First-principles data

LAK on r2SCAN geometries run on melt-quenched amorphous InGaZnO4 (quench rate 3 K/ps), Ga atom (bonded to 4 O; 2.38 Å from the defect) at interstitial H (charge -1; as H on metal; nearest metals Zn at 1.7 Å, In at 2.0 Å, Ga at 2.4 Å, Zn at 3.0 Å and Ga at 3.1 Å) (remark: such values missed their lab check; a learned potential made the glass; usually not the lowest form at this charge) finished: ⁷¹Ga C_Q = -20.1 MHz